| crystal | case | functional | remark | result |
|---|---|---|---|---|
| Cu2O(100) with 5.6 bridging OH per nm² (a model of copper's native oxide), carrying the product of O-H* + Ru(EtCp)(NC4H4) → O-Ru(EtCp)* + pyrrole | reaction Ru(EtCp)* + H2 → RuH* + EtCpH, 1.43 nm² cell | r2SCAN+rVV10 | not checked against measurements; a spin crossing wasn't calculated; the precursor's own reaction is doubtful | activation barrier (from the adsorbed state) 0.93 eV; transition-state energy (relative to the separated reactants) 0.81 eV; largest barrier from a minimum on the path itself 1.02 eV |
| bare TiN(100) surface | reaction C5H9O2* → C4H9* + CO2 at a full inhibitor layer of pivalic acid (bound by tBuCOOH → C5H9O2* + ½ H2; 3.9 per nm²), 1.78 nm² surface unit cell | optB88-vdW//r2SCAN+rVV10 | r2SCAN+rVV10 missed its lab check on layers' densities and losses; from a constrained structure, not a true saddle; its electronic state is in doubt; the path was followed in a higher electronic state; the saddle may be that of another motion | activation barrier 3.20 eV |
| disordered RuO2 layer on Ru(0001), with 3.8 OH per nm² (a model of ruthenium's native oxide) | reaction RuCpEt(CO)2 → RuC7H5O2* + C2H5* (RuCpEt(CO)2 = dicarbonyl(cyclopentadienyl)(ethyl)ruthenium), 1.57 nm² cell | RPBE//r2SCAN+rVV10 | r2SCAN+rVV10 missed its lab check on barriers; its electronic state is in doubt; one patch of a glass that a learned potential made | activation barrier (from the adsorbed state) 0.99 eV; transition-state energy (relative to the separated reactants) 1.48 eV |
| bare WC(0001) with W termination | reaction RuCp2 → C10H9Ru* + H* (by C-H scission; RuCp2 = bis(cyclopentadienyl)ruthenium), 0.88 nm² surface unit cell | r2SCAN+rVV10 | this method missed its lab check on barriers; a lower, reacted state exists; the adsorbed molecule has a nearly broken bond; the saddle may be that of another motion | activation barrier (from the adsorbed state) 0.46 eV |
| a-Ta₂O₅ (4.7 OH/nm²) after the reaction O-H* + Mo(NtBu)2(NMe2)2 → O-Mo(NtBu)2(NMe2)* + HNMe2 | reaction Mo(NtBu)2(NMe2)* + H2 → MoH(NtBu)2* + HNMe2, 1.27 nm² surface unit cell | r2SCAN+rVV10 | not checked against measurements; one patch of a glass that a learned potential made; the reference surface relaxed to a lower form; the slab has a lower form | activation barrier (from the adsorbed state) 1.12 eV; transition-state energy (relative to the separated reactants) 1.05 eV; reaction energy (from the separated reactants to the adsorbed products) -0.44 eV; reaction energy (from the separated reactants to the separated products) 0.88 eV; desorption energy of the gaseous product 1.32 eV |
| bare NiAl(110) surface | reaction Ru(tmm)(CO)3 → Ru(CO)3* + tmm* (Ru(tmm)(CO)3 = tricarbonyl(trimethylenemethane)ruthenium), 0.92 nm² surface unit cell | optB88-vdW//r2SCAN+rVV10 | r2SCAN+rVV10 missed its lab check on barriers; a higher saddle may lie on the way; the adsorbed molecule has a nearly broken bond; the saddle covers only part of the step; the saddle may be that of another motion | activation barrier (from the adsorbed state) 0.34 eV |
| amorphous Al₂O₃ with 7.2 OH/nm² | reaction GeCl4 → GeCl3* + Cl* (with one of the surface's OH pulled off it and onto the Ge, so that the unit has no bond to the surface), 1.11 nm² surface unit cell | optB88-vdW//r2SCAN+rVV10 | r2SCAN+rVV10 missed its lab check on barriers; a lower path may exist; includes a surface proton's move; one patch of a glass that a learned potential made; the saddle may be that of another motion; the slab has a lower form | activation barrier (from the adsorbed state) 0.89 eV |
| β-Si3N4(0001) with 6.0 OH and 6.0 NH per nm², carrying the product of O-H* + MoCp2H2 → O-MoH(C5H5)2* + H2 | reaction MoH(C5H5)2* + H2 → MoH2(C5H5)* + CpH, 1.50 nm² surface unit cell | HSE06-D3(BJ)//r2SCAN+rVV10 | not checked against measurements; the slab has a lower form | activation barrier (from the adsorbed state) 2.28 eV; transition-state energy (relative to the separated reactants) 2.19 eV; reaction energy (from the separated reactants to the separated products) 1.49 eV |
| 4H-SiC(0001), with one OH on each top Si atom | reaction O-H* + Ru(PhEt)(Et-chd) → O-Ru(PhEt)(Et-chd·H)* (Ru(PhEt)(Et-chd) = (1-ethyl-1,4-cyclohexadiene)(ethylbenzene)ruthenium), 0.98 nm² cell | r2SCAN+rVV10 | this method missed its lab check on barriers; a lower path may exist; crowded by its periodic images; on the hexagonally stacked one of this polytype's two terraces | activation barrier (from the adsorbed state) 2.01 eV; transition-state energy (relative to the separated reactants) 1.11 eV |
| monoclinic HfO₂(001) (aminated, bridging NH₂: 3.8 nm⁻², bridging OH: 3.8 nm⁻²) | reaction O-H* + MoOCl4 → O-MoOCl3* + HCl, 1.06 nm² surface unit cell | rev-vdW-DF2//r2SCAN+rVV10 | r2SCAN+rVV10 missed its lab check on barriers; a higher saddle may lie on the way; an unconfirmed saddle; the slab has a lower form | activation barrier (from the adsorbed state) 0.24 eV; transition-state energy (relative to the separated reactants) -0.72 eV |
| Si(100)-(2×1), with one H on each dimer atom, carrying the product of Si-H* + Ru(tmm)(CO)3 → Si-Ru(CO)3(tmm·H)* | reaction Ru(CO)3(tmm·H)* + H2 → RuH(CO)3* + tmm·H2, 1.18 nm² surface unit cell | rev-vdW-DF2//r2SCAN+rVV10 | not checked against measurements; the precursor's own reaction is doubtful | activation barrier (from the adsorbed state) 1.26 eV; transition-state energy (relative to the separated reactants) 1.22 eV; reaction energy (from the separated reactants to the adsorbed products) -0.38 eV; reaction energy (from the separated reactants to the separated products) 0.70 eV; desorption energy of the gaseous product 1.08 eV |
| bare Ru(0001) surface | reaction [C4H6O2]H* + RuO4 → [C4H6O2]ORuO2(OH)* at a full inhibitor layer of butanoic acid (bound by nPrCOOH → C4H7O2* + ½ H2; 6.3 per nm²), 1.57 nm² surface unit cell | rev-vdW-DF2//r2SCAN+rVV10 | not checked against measurements; an unconfirmed saddle; the adsorbed precursor is ionized, so this holds only at about one per cell | activation barrier (from the adsorbed state) 1.35 eV |
| bare W(110) surface | reaction C6H6N* + NH3 → aniline + NH2* at a full inhibitor layer of aniline (bound by aniline → C6H6N* + ½ H2; 2.7 per nm²), 1.48 nm² surface unit cell | optB88-vdW//r2SCAN+rVV10 | r2SCAN+rVV10 missed its lab check on layers' densities and losses; includes a rearrangement of the surface | activation barrier (from the adsorbed state) 0.68 eV |
| Si₀.₅Ge₀.₅(100)-(2×1):H (1 H per dimer atom) | reaction Si-H* + MoCl5 → Si-MoCl4* + HCl, 1.22 nm² surface unit cell | optB88-vdW//r2SCAN+rVV10 | r2SCAN+rVV10 missed its lab check on barriers; one random arrangement of the alloy | activation barrier (from the adsorbed state) 0.82 eV; transition-state energy (relative to the separated reactants) -0.17 eV |
| model native oxide of Mo: a-MoO₃, 4.1 OH nm⁻² | reaction O-H* + MoO2Cl2 → O-MoO2Cl* + HCl at a full inhibitor layer of pyridine (bound by pyridine → C5H4N* + H*; 2.0 per nm²), 1.46 nm² surface unit cell | rev-vdW-DF2//r2SCAN+rVV10 | not checked against measurements; a structure isn't fully relaxed; from a constrained structure, not a true saddle; its electronic state is in doubt; one patch of a glass that a learned potential made | activation barrier (from the adsorbed state) 0.71 eV |
| bare Co(0001) surface | reaction HfCp2Me2 → Hf(C5H5)2Me* + Me* (HfCp2Me2 = bis(cyclopentadienyl)dimethylhafnium), 0.84 nm² surface unit cell | RPBE//r2SCAN+rVV10 | r2SCAN+rVV10 missed its lab check on barriers; an approximate top, which may be no true saddle; crowded by its periodic images | activation barrier (from the adsorbed state) 1.11 eV; transition-state energy (relative to the separated reactants) 1.63 eV |
| amorphous WO₃ slab with a surface OH density of 4.1 per nm², modeling the native oxide on tungsten | reaction C5H13O2Si* + H* → C3H8 + C2H6O2Si* at a full inhibitor layer of trimethoxy(propyl)silane (bound by Si(nPr)(OMe)3 + H* → SiC5H13O2* + CH4O; 2.0 per nm²), 1.46 nm² surface unit cell | HSE06-D3(BJ)//r2SCAN+rVV10 | r2SCAN+rVV10 missed its lab check on layers' densities and losses; a higher saddle may lie on the way; a lower path may exist; one patch of a glass that a learned potential made | activation barrier 2.29 eV |
| wurtzite CoO(0001) with 5.7 bridging OH per nm² (a model of cobalt's native oxide) | reaction HfCp2Me2 → Hf(C5H5)2Me* + Me* (HfCp2Me2 = bis(cyclopentadienyl)dimethylhafnium), 1.40 nm² cell | r2SCAN+rVV10 | this method missed its lab check on barriers; a lower path may exist | activation barrier (from the adsorbed state) 0.46 eV; transition-state energy (relative to the separated reactants) -0.39 eV |
| bare TiC(100) surface | reaction RuCp2 → C10H9Ru* + H* (by C-H scission; RuCp2 = bis(cyclopentadienyl)ruthenium), 1.21 nm² surface unit cell | r2SCAN+rVV10 | this method missed its lab check on barriers | activation barrier (from the adsorbed state) 0.98 eV; transition-state energy (relative to the separated reactants) 0.29 eV |
| methylated a-SiO₂ representing SiOCH, with surface densities of 2.8 nm⁻² for Si-CH₃ and 1.4 nm⁻² for OH | reaction O-H* + CCTBA → O-Co2(CO)6(C6H10·H)* (CCTBA = dicobalt hexacarbonyl tert-butylacetylene), 1.45 nm² surface unit cell | optB88-vdW//r2SCAN+rVV10 | r2SCAN+rVV10 missed its lab check on barriers; a lower path may exist; one patch of a glass that a learned potential made; the slab may have a lower form | activation barrier (from the adsorbed state) 1.93 eV; transition-state energy (relative to the separated reactants) 0.96 eV |
| AlN(0001), with NH2 on three in four of the top Al atoms and NH3 on the rest, carrying the product of N-H* + MoCp2H2 → N-MoH2(C5H5)* + CpH | reaction MoH2(C5H5)* + H2 → MoH3* + CpH, 1.00 nm² cell | optB88-vdW//r2SCAN+rVV10 | not checked against measurements; a higher saddle may lie on the way; a spin crossing wasn't calculated; the polar slab has an unscreened field; the precursor's own reaction is doubtful | activation barrier (from the adsorbed state) 1.33 eV; transition-state energy (relative to the separated reactants) 1.22 eV |
| bare Cu(110) | reaction Ru(EtCp)2 → C14H17Ru* + H* (by C-H scission; Ru(EtCp)2 = bis(ethylcyclopentadienyl)ruthenium), 1.08 nm² cell | rev-vdW-DF2//r2SCAN+rVV10 | r2SCAN+rVV10 missed its lab check on barriers; crowded by its periodic images | activation barrier (from the adsorbed state) 0.99 eV |
| hydroxylated wurtzite ZnO(0001), with 5.6 bridging OH per nm² | reaction C6H6N* + H* → aniline at a full inhibitor layer of aniline (bound by aniline + OH* → C6H6N* + H2O; 4.9 per nm²), 1.44 nm² cell | HSE06-D3(BJ)//r2SCAN+rVV10 | r2SCAN+rVV10 missed its lab check on layers' densities and losses; the initial surface has a lower form; the polar slab has an unscreened field | activation barrier 1.94 eV; reaction energy (to the adsorbed products) 1.11 eV; reaction energy (to the separated products) 2.04 eV |
| uncovered cubic TaN(100) in a distorted form | reaction aniline → C6H6N* + H* (by C-H scission, on the surface's metal atoms), 1.54 nm² surface unit cell | r2SCAN+rVV10 | this method missed its lab check on barriers; a structure isn't fully relaxed; its electronic state is in doubt; the ideal slab's distortion is peculiar to this cell | activation barrier (from the adsorbed state) 1.31 eV; transition-state energy (relative to the separated reactants) -1.07 eV |